Relaxed structures from a DFT study of Al on In's site at the In core of the 30° Shockley partial in InP (F-43m)

They can include metastable forms and reference structures, such as a clean host or a free molecule. Learned potentials proposed many of the starting structures, and made any amorphous part.

The defect in the perfect supercell (AlIn287P288), relaxed in r2SCAN:
576
Lattice="21.7031 -20.4618 0 21.7031 20.4618 0 0 0 16.707" pbc="T T T"
P 21.703 -17.905 0
In 24.115 -17.05 -0.001
P 16.881 -14.498 -0.001
P 24.118 -14.492 -0.001
In 19.292 -13.643 0
In 26.53 -13.638 -0.001
P 12.058 -11.085 0
P 19.294 -11.084 0
P 26.534 -11.08 -0.001
In 14.469 -10.232 0
In 21.705 -10.231 0
P 14.47 -7.674 0
P 21.708 -7.672 0
In 9.645 -6.821 0
In 16.881 -6.82 0
In 24.121 -6.821 0
P 9.645 -4.263 0
P 16.88 -4.262 0
P 24.116 -4.263 0
P 38.579 -4.264 0.001
In 4.822 -3.41 0
In 12.057 -3.41 0
In 19.292 -3.409 0
In 26.528 -3.41 0
P 4.822 -0.852 0
P 12.057 -0.852 0
P 19.291 -0.85 0
P 26.526 -0.853 0
P 40.992 -0.855 0
In -0.002 -0.001 -0.001
In 7.234 0.001 0
In 14.468 0.001 0
In 21.703 0.001 0.001
In 28.938 -0.001 0
P 36.172 2.549 -0.001
P 7.235 2.56 0
P 14.468 2.56 0
P 21.702 2.559 0.001
P 28.938 2.556 0
In 9.646 3.414 -0.001
In 16.879 3.415 0.001
In 24.114 3.411 0.001
In 31.351 3.404 0
In 38.582 3.406 -0.001
P 9.647 5.972 0
P 16.878 5.974 0
P 24.114 5.968 0.001
P 31.35 5.963 0
In 12.058 6.825 -0.001
In 19.291 6.823 0
In 26.526 6.82 0
In 33.761 6.818 0
P 12.058 9.383 0.001
P 19.29 9.38 0.001
P 26.525 9.378 0
In 21.701 10.231 0
In 28.937 10.229 0
P 21.697 12.789 0
P 28.936 12.788 0
In 24.11 13.641 0.001
P 24.113 16.199 0
In 19.288 17.05 -0.001
In 20.498 -17.051 2.088
P 20.499 -14.493 2.088
P 27.732 -14.493 2.088
In 15.675 -13.643 2.088
In 22.911 -13.64 2.088
P 15.676 -11.085 2.088
P 22.913 -11.082 2.087
P 30.144 -11.083 2.089
In 10.852 -10.232 2.089
In 18.087 -10.231 2.088
In 25.326 -10.229 2.087
P 10.851 -7.674 2.089
P 18.088 -7.673 2.088
P 25.336 -7.671 2.084
P 32.558 -7.674 2.088
In 13.263 -6.821 2.089
In 20.5 -6.82 2.088
In 27.752 -6.821 2.078
In 34.967 -6.821 2.05
P 6.028 -4.264 2.088
P 13.263 -4.263 2.089
P 20.498 -4.261 2.089
P 27.736 -4.264 2.087
P 34.968 -4.265 2.087
In 8.439 -3.41 2.088
In 15.675 -3.41 2.089
In 22.91 -3.41 2.089
In 30.147 -3.413 2.087
In 37.378 -3.41 2.089
P 1.204 -0.854 2.088
P 8.44 -0.852 2.088
P 15.674 -0.851 2.089
P 22.909 -0.852 2.089
P 30.146 -0.856 2.087
P 37.378 -0.853 2.089
In 3.615 -0.001 2.088
In 10.851 0.002 2.088
In 18.085 0.003 2.089
In 25.321 0 2.089
In 32.563 -0.018 2.079
In 39.789 0 2.089
P 32.559 2.543 2.084
P 3.617 2.557 2.088
P 10.851 2.56 2.088
P 18.084 2.562 2.089
P 25.32 2.558 2.089
P 39.79 2.557 2.088
In 6.028 3.411 2.088
In 13.263 3.414 2.088
In 20.497 3.412 2.089
In 27.732 3.409 2.089
In 34.967 3.405 2.087
P 13.262 5.973 2.088
P 20.496 5.97 2.09
P 27.732 5.967 2.089
P 34.967 5.964 2.088
In 8.44 6.822 2.089
In 15.667 6.841 2.08
In 22.908 6.821 2.089
In 30.144 6.818 2.088
P 15.66 9.404 2.07
P 22.907 9.379 2.09
P 30.143 9.376 2.089
In 10.852 10.231 2.09
In 18.078 10.237 2.085
In 25.319 10.231 2.089
P 18.057 12.794 2.07
P 25.316 12.789 2.089
In 20.476 13.641 2.08
In 27.729 13.64 2.089
P 20.493 16.198 2.088
In 22.905 17.05 2.088
P 21.703 -17.904 4.177
In 24.115 -17.051 4.177
P 16.882 -14.494 4.177
P 24.115 -14.494 4.177
In 19.293 -13.641 4.176
In 26.527 -13.641 4.177
P 12.058 -11.086 4.177
P 19.294 -11.083 4.176
P 26.528 -11.083 4.177
In 14.47 -10.232 4.177
In 21.706 -10.23 4.176
In 28.939 -10.231 4.177
P 14.47 -7.674 4.177
P 21.71 -7.672 4.175
P 28.943 -7.673 4.176
In 9.644 -6.822 4.177
In 16.883 -6.82 4.177
In 24.124 -6.821 4.173
In 31.354 -6.821 4.176
P 9.645 -4.263 4.177
P 16.881 -4.262 4.177
P 24.118 -4.263 4.176
P 31.351 -4.264 4.177
P 38.582 -4.263 4.178
In 4.82 -3.412 4.177
In 12.057 -3.41 4.177
In 19.292 -3.408 4.178
In 26.529 -3.412 4.176
In 33.763 -3.414 4.176
P 4.821 -0.853 4.176
P 12.057 -0.851 4.177
P 26.529 -0.854 4.176
P 33.763 -0.857 4.176
P 40.994 -0.853 4.177
P 19.291 -0.849 4.178
In 0 0 4.177
In 7.233 0 4.177
In 14.468 0.002 4.177
In 21.703 0.001 4.178
In 28.941 -0.002 4.176
In 36.173 -0.001 4.177
P 7.234 2.558 4.177
P 14.468 2.561 4.176
P 21.702 2.559 4.178
P 28.939 2.556 4.176
P 36.173 2.556 4.177
In 9.645 3.411 4.177
In 16.877 3.421 4.175
In 24.114 3.411 4.178
In 31.353 3.402 4.173
In 38.584 3.41 4.177
P 9.646 5.968 4.177
P 16.873 5.981 4.171
P 24.113 5.969 4.178
P 31.351 5.961 4.175
In 12.056 6.822 4.177
In 19.287 6.825 4.176
In 26.525 6.82 4.178
In 33.761 6.818 4.176
P 12.057 9.379 4.178
P 19.284 9.383 4.174
P 26.524 9.378 4.178
In 14.466 10.238 4.174
In 21.697 10.233 4.176
In 28.937 10.229 4.178
P 14.46 12.795 4.158
P 21.688 12.791 4.171
P 28.935 12.787 4.178
In 16.873 13.641 4.174
In 24.104 13.641 4.175
P 24.111 16.198 4.176
In 19.29 17.052 4.177
In 20.498 -17.052 6.265
P 20.498 -14.494 6.265
P 27.732 -14.494 6.265
In 15.676 -13.642 6.265
In 22.91 -13.641 6.265
P 15.677 -11.084 6.265
P 22.911 -11.083 6.265
P 30.144 -11.084 6.266
In 10.852 -10.233 6.265
In 18.088 -10.231 6.265
In 25.322 -10.231 6.265
P 10.851 -7.675 6.265
P 18.091 -7.673 6.265
P 25.325 -7.673 6.265
P 32.557 -7.674 6.266
In 13.263 -6.821 6.265
In 20.504 -6.82 6.265
In 27.736 -6.821 6.266
In 34.968 -6.821 6.267
P 6.026 -4.264 6.265
P 13.263 -4.263 6.265
P 20.5 -4.262 6.265
P 27.734 -4.264 6.266
P 34.968 -4.264 6.266
In 8.438 -3.411 6.265
In 15.675 -3.409 6.265
In 22.912 -3.411 6.265
In 30.146 -3.411 6.266
In 37.378 -3.41 6.266
P 1.205 -0.853 6.265
P 8.439 -0.853 6.265
P 15.674 -0.85 6.265
P 22.911 -0.853 6.265
P 30.145 -0.854 6.266
P 37.378 -0.853 6.266
In 3.616 0 6.265
In 10.851 0 6.265
In 18.084 0.007 6.265
In 25.323 -0.001 6.266
In 32.557 -0.003 6.266
In 39.789 0 6.265
P 3.617 2.557 6.265
P 10.851 2.558 6.265
P 18.081 2.567 6.265
P 25.322 2.557 6.266
P 32.557 2.554 6.266
P 39.79 2.558 6.265
In 6.028 3.41 6.265
In 13.262 3.412 6.265
In 20.495 3.414 6.265
In 27.734 3.408 6.266
In 34.968 3.409 6.265
P 13.262 5.97 6.266
P 20.492 5.973 6.266
P 27.732 5.966 6.265
P 34.968 5.967 6.265
In 8.44 6.821 6.265
In 15.671 6.828 6.266
In 22.905 6.823 6.266
In 30.146 6.815 6.265
P 15.669 9.386 6.266
P 22.903 9.381 6.266
P 30.144 9.374 6.265
In 10.852 10.231 6.266
In 18.081 10.234 6.266
In 25.316 10.231 6.265
P 18.077 12.791 6.266
P 25.31 12.789 6.265
In 20.49 13.641 6.266
In 27.725 13.64 6.265
P 20.495 16.199 6.266
In 22.907 17.051 6.265
P 21.703 -17.904 8.354
In 24.115 -17.051 8.354
P 16.882 -14.494 8.354
P 24.115 -14.494 8.354
In 19.293 -13.641 8.354
In 26.527 -13.641 8.354
P 12.058 -11.086 8.354
P 19.294 -11.083 8.354
P 26.528 -11.083 8.354
In 14.47 -10.232 8.354
In 21.706 -10.23 8.354
In 28.939 -10.231 8.354
P 14.47 -7.674 8.353
P 21.71 -7.672 8.355
P 28.943 -7.673 8.355
In 9.644 -6.822 8.353
In 16.883 -6.82 8.353
In 24.124 -6.821 8.358
In 31.354 -6.821 8.356
P 9.645 -4.263 8.354
P 16.881 -4.262 8.353
P 24.118 -4.263 8.355
P 31.351 -4.264 8.355
P 38.582 -4.263 8.354
In 4.82 -3.412 8.354
In 12.057 -3.41 8.354
In 19.292 -3.408 8.353
In 26.529 -3.412 8.355
In 33.763 -3.414 8.356
P 4.821 -0.854 8.354
P 12.057 -0.851 8.354
P 26.529 -0.854 8.355
P 33.763 -0.857 8.355
P 40.994 -0.853 8.354
P 19.291 -0.849 8.352
In 0 0 8.354
In 7.233 0 8.354
In 14.468 0.002 8.354
In 21.703 0.001 8.353
In 28.941 -0.002 8.355
In 36.173 -0.001 8.354
P 7.234 2.558 8.354
P 14.468 2.561 8.354
P 21.702 2.559 8.353
P 28.939 2.556 8.355
P 36.173 2.556 8.354
In 9.645 3.411 8.354
In 16.877 3.421 8.356
In 24.114 3.411 8.353
In 31.353 3.402 8.358
In 38.584 3.41 8.354
P 9.645 5.968 8.354
P 16.873 5.981 8.36
P 24.113 5.969 8.353
P 31.351 5.961 8.355
In 12.056 6.822 8.354
In 19.287 6.825 8.355
In 26.525 6.82 8.353
In 33.761 6.818 8.354
P 12.057 9.379 8.354
P 19.284 9.384 8.358
P 26.524 9.378 8.353
In 14.466 10.238 8.358
In 21.697 10.233 8.355
In 28.937 10.229 8.353
P 14.46 12.795 8.375
P 21.688 12.791 8.36
P 28.935 12.787 8.352
In 16.873 13.641 8.358
In 24.103 13.64 8.356
P 24.111 16.198 8.354
In 19.29 17.052 8.354
In 20.498 -17.051 10.442
P 20.499 -14.493 10.442
P 27.732 -14.493 10.442
In 15.675 -13.644 10.443
In 22.911 -13.64 10.443
P 15.676 -11.085 10.442
P 22.913 -11.082 10.443
P 30.144 -11.083 10.442
In 10.852 -10.232 10.442
In 18.087 -10.231 10.442
In 25.326 -10.229 10.444
P 10.851 -7.674 10.441
P 18.088 -7.673 10.442
P 25.336 -7.671 10.447
P 32.558 -7.674 10.445
In 13.263 -6.821 10.442
In 20.5 -6.82 10.442
P 6.028 -4.264 10.442
P 13.263 -4.263 10.442
P 20.498 -4.262 10.442
P 27.736 -4.264 10.445
P 34.968 -4.265 10.445
In 8.439 -3.41 10.442
In 15.675 -3.41 10.442
In 22.91 -3.41 10.442
In 30.148 -3.413 10.445
In 37.378 -3.41 10.442
P 1.204 -0.854 10.443
P 8.44 -0.852 10.442
P 15.674 -0.851 10.442
P 22.909 -0.852 10.442
P 30.146 -0.856 10.445
P 37.378 -0.853 10.442
In 3.615 -0.001 10.442
In 10.851 0.002 10.442
In 18.085 0.003 10.441
In 25.321 0 10.442
In 39.789 -0.001 10.442
P 32.559 2.543 10.447
P 3.617 2.557 10.442
P 10.852 2.56 10.443
P 18.084 2.562 10.441
P 25.32 2.558 10.442
P 39.79 2.557 10.442
In 6.028 3.411 10.442
In 13.263 3.414 10.443
In 20.497 3.412 10.442
In 27.732 3.409 10.442
In 34.967 3.405 10.444
P 13.262 5.973 10.443
P 20.496 5.97 10.442
P 27.732 5.967 10.442
P 34.967 5.964 10.443
In 8.44 6.822 10.442
In 22.908 6.821 10.442
In 30.144 6.818 10.442
P 22.906 9.379 10.442
P 30.143 9.376 10.442
In 10.852 10.231 10.442
In 18.078 10.237 10.447
In 25.319 10.231 10.442
P 25.316 12.789 10.442
In 27.729 13.64 10.441
P 20.493 16.198 10.443
In 22.905 17.05 10.443
In 27.752 -6.821 10.453
In 34.967 -6.821 10.483
In 32.563 -0.019 10.453
In 15.668 6.841 10.451
P 15.66 9.404 10.462
P 18.057 12.794 10.462
In 20.476 13.641 10.451
P 21.703 -17.905 12.531
In 24.115 -17.05 12.531
P 16.881 -14.498 12.531
P 24.118 -14.492 12.531
In 19.292 -13.643 12.531
In 26.53 -13.638 12.531
P 12.058 -11.085 12.53
P 19.294 -11.085 12.531
P 26.534 -11.08 12.532
In 14.469 -10.232 12.53
In 21.705 -10.231 12.531
In 28.946 -10.226 12.534
P 14.47 -7.674 12.53
P 21.708 -7.672 12.531
P 28.972 -7.669 12.543
In 9.645 -6.821 12.53
In 16.881 -6.82 12.53
In 24.121 -6.821 12.531
P 9.645 -4.263 12.53
P 16.88 -4.262 12.53
P 24.116 -4.263 12.531
P 31.352 -4.265 12.534
P 38.579 -4.264 12.531
In 4.822 -3.41 12.53
In 12.057 -3.41 12.53
In 19.292 -3.409 12.53
In 26.528 -3.41 12.531
P 4.822 -0.852 12.53
P 12.057 -0.852 12.53
P 19.291 -0.85 12.53
P 26.526 -0.853 12.531
P 33.768 -0.886 12.542
P 40.992 -0.855 12.531
In -0.002 -0.001 12.531
In 7.234 0.001 12.531
In 14.468 0.002 12.53
In 21.703 0.001 12.53
In 28.938 -0.001 12.531
In 36.17 -0.01 12.533
P 36.172 2.549 12.532
P 7.235 2.56 12.531
P 14.468 2.56 12.53
P 21.702 2.559 12.53
P 28.938 2.556 12.531
In 9.646 3.414 12.531
In 16.879 3.415 12.53
In 24.114 3.411 12.53
In 31.351 3.404 12.531
In 38.582 3.406 12.531
P 9.647 5.972 12.531
P 16.878 5.974 12.531
P 24.114 5.968 12.53
P 31.35 5.963 12.53
In 12.058 6.825 12.532
In 19.291 6.823 12.531
In 26.526 6.82 12.53
In 33.761 6.818 12.53
P 12.057 9.383 12.531
P 19.289 9.38 12.53
P 26.525 9.378 12.53
In 21.701 10.231 12.531
In 28.937 10.229 12.53
P 21.697 12.789 12.531
P 28.936 12.788 12.53
In 24.11 13.641 12.53
P 24.113 16.199 12.53
In 19.288 17.05 12.532
In 31.392 -6.82 12.554
In 33.775 -3.451 12.554
In 14.454 10.271 12.554
In 16.839 13.642 12.554
P 14.395 12.841 12.655
In 20.492 -17.058 14.619
P 20.497 -14.498 14.619
P 27.743 -14.483 14.619
In 15.675 -13.643 14.619
In 22.909 -13.642 14.619
P 15.675 -11.085 14.619
P 22.912 -11.084 14.619
P 30.17 -11.059 14.619
In 10.851 -10.232 14.619
In 18.087 -10.231 14.619
In 25.324 -10.23 14.619
In 32.583 -10.193 14.62
P 10.851 -7.674 14.619
P 18.088 -7.673 14.619
P 25.33 -7.672 14.619
P 32.702 -7.622 14.62
In 13.263 -6.821 14.619
In 20.5 -6.82 14.619
In 27.743 -6.821 14.619
Al 34.967 -6.82 14.62
P 34.967 -4.417 14.62
P 6.028 -4.264 14.619
P 13.263 -4.263 14.619
P 20.498 -4.262 14.619
P 27.733 -4.263 14.619
In 8.439 -3.41 14.619
In 15.675 -3.409 14.619
In 22.91 -3.41 14.619
In 30.144 -3.411 14.62
In 37.352 -3.449 14.619
P 1.206 -0.851 14.619
P 8.44 -0.852 14.619
P 15.674 -0.851 14.619
P 22.909 -0.852 14.619
P 30.144 -0.854 14.619
P 37.364 -0.884 14.619
In 3.618 0.003 14.619
In 10.851 0.001 14.619
In 18.085 0.003 14.619
In 25.321 0 14.619
In 32.559 -0.01 14.619
In 39.776 -0.017 14.619
P 32.557 2.549 14.619
P 39.784 2.544 14.619
P 3.621 2.562 14.619
P 10.851 2.559 14.619
P 18.084 2.562 14.619
P 25.32 2.558 14.619
In 6.033 3.418 14.619
In 13.263 3.412 14.619
In 20.497 3.412 14.619
In 27.732 3.409 14.619
In 34.967 3.406 14.619
P 13.263 5.97 14.619
P 20.496 5.969 14.619
P 27.732 5.967 14.619
P 34.967 5.964 14.619
In 8.452 6.839 14.619
In 15.672 6.826 14.619
In 22.908 6.821 14.619
In 30.144 6.817 14.619
P 15.673 9.384 14.62
P 22.907 9.379 14.619
P 30.143 9.376 14.619
In 18.085 10.232 14.619
In 25.319 10.231 14.619
P 18.081 12.789 14.62
P 25.316 12.789 14.619
In 20.492 13.642 14.619
In 27.729 13.64 14.619
P 20.496 16.199 14.619
In 22.908 17.052 14.619
P 14.396 12.841 16.586
In 28.946 -10.226 16.705
P 28.972 -7.669 16.696
In 31.392 -6.82 16.686
P 31.352 -4.265 16.705
In 33.775 -3.45 16.686
P 33.768 -0.885 16.696
In 36.171 -0.009 16.705
In 14.455 10.27 16.685
In 16.84 13.642 16.685
